When an O atom (bonded to 2 In and 2 Zn; 2.95 Å from the defect) at an O vacancy (charge 0; the missing O was bonded to 3 In and 1 Zn; nearest metals In at 1.7 Å, In at 2.1 Å, Zn at 2.4 Å, In at 2.7 Å and Zn at 3.1 Å) in amorphous InGaZnO_x (In/Ga/Zn molar ratio 4/2/3) is calculated with HSE06 on r2SCAN geometries (remark: such values missed their lab check; a learned potential made the glass; it may ionize in a larger cell), the ¹⁷O quadrupole coupling constant (C_Q) is -3.63 MHz.
When off-center Cl on Li's site in Al3Li (Pm-3m) is calculated with LAK + defect scattering theory (remark: not checked against measurements), the dρ_0/dc (c → 0) is 9.32 μΩ cm per at.%.
When gaseous AlEt3(PH3) is calculated with PBE0-D3(BJ), the dipole moment is 2.98 D, the orbital energy of the HOMO is -6.51 eV, the computed HOMO/LUMO gap, ΔEH-L is 5.94 eV, the zero-point correction is 576.7 kJ mol⁻¹, the S⦵(298 K) is 510 J/(mol K) and the calculated harmonic wavenumber of the strongest IR absorption band is 3013 cm^-1.
When an inhibitor layer of aniline (bound by aniline → aniline*) on fluorine-functionalized amorphous HfO2 at a coverage of 6.7 F/nm² (lateral cell area: 1.19 nm²) is calculated with HSE06-D3(BJ)//r2SCAN+rVV10 (remark: r2SCAN+rVV10 missed its lab check on layers' densities and losses; one patch of a glass that a learned potential made; the slab has a lower form), the saturation packing density, limited by available sites or by a loss of over 0.5 eV in energy gain relative to the first molecule is 3.3 molecules per nm².
We ran HSE06 (relaxed in HSE06) on F_O in low-density a-InGaZnO4 (4.75 g/cm³) (O site, d(O–Zn) = 1.95, 2.00, 2.05 Å and d(O–In) = 2.06 Å in the defect-free cell) (remark: a learned potential made the glass; not checked against measurements; one site in one model) and found that its energy change on filling the oxygen vacancy from ½F2 (charge 0 before and +1 after, Fermi level at the conduction band edge, negative if favourable) is -4.27 eV and its energy change on filling the oxygen vacancy from ½F2 (charge +2 before and +1 after, Fermi level at the conduction band edge, negative if favourable) is -4.69 eV.
We ran transition-state theory with Eckart tunneling on ωB97M-V//ωB97X-D3(BJ) on the gas-phase reaction WF6 + C6H5OH → W(OC6H5)F5 + HF (second reactant: a molecular model of a phenolic hydroxyl; surface modeled: an oxidised carbon mask, or a resist) (remark: not checked against measurements) and found that its base-10 logarithm of the high-pressure-limit probability of reaction per collision at 100 °C is -15.4, its base-10 logarithm of the high-pressure-limit probability of reaction per collision at 200 °C is -13.4, its base-10 logarithm of the high-pressure-limit probability of reaction per collision at 300 °C is -12.0 and its base-10 logarithm of the high-pressure-limit probability of reaction per collision at 400 °C is -11.1.
We ran HSE06+rVV10 on r2SCAN+rVV10 geometries on an isolated Sb atom on unsupported graphene with a carbon divacancy (remark: not checked against measurements; leaving the opening costs more) and found that its Eb for penetration through the sheet, from the landing site is 0.78 eV.
When the initial uptake of Mo(CO)6 after the inhibitor 2,2,6,6-tetramethyl-3,5-heptanedione (enol) (100 Pa; a layer with a one-molecule gap in each cell wherever it stays) on bare W(110) vs. amorphous Si3N4 (4.3 nm⁻² NH2, 4.3 nm⁻² NH) (P_prec = 10 Pa) is calculated with transition-state theory on optB88-vdW//r2SCAN+rVV10 (no better than guessing on published processes) (remark: r2SCAN+rVV10 missed its lab check on sticking probabilities; first steps on ideal surfaces, not a film's selectivity; one patch of a glass that a learned potential made; the slab has a lower form; this approach missed its lab check on selectivity; uptake on W(110) may be too high), the log10(R_W(110)/R_Si3N4) for uptake at 150 °C is 9.7, the log10(R_W(110)/R_Si3N4) for uptake at 250 °C is 8.7 and the log10(R_W(110)/R_Si3N4) for uptake at 350 °C is 8.0.